BaPtGa3(100) surface [I4mm], 6.7 Å thick by DFT-HSE06 => work function 3.49 eV
PrB4 [P4/mbm], (100) surface, 3.6 Å film by r2SCAN+SOC => work function 2.83 eV
CrPdP, (10-10) thin film, approximately 11 Å thick, with W on the outermost Cr sites by rev-vdW-DF2 => work function 4.83 eV
MgY2Ag [P4/mmm], (110) surface, 5.2 Å film by DFT-r2SCAN => work function 3.58 eV
L21 TiPd2In(110) surface, 4.5 Å thick by DFT-PBEsol => work function 4.35 eV
Pd8AuSn6(11-20) surface [R-3], 7.8 Å thick by BEEF-vdW => work function 4.60 eV
Au4Al [I4/m], (110) surface, 10.2 Å film by r2SCAN+SOC => work function 5.13 eV
SnSiTe3 [P-31m], sheet, 1 layer by r2SCAN+rVV10 => work function 4.98 eV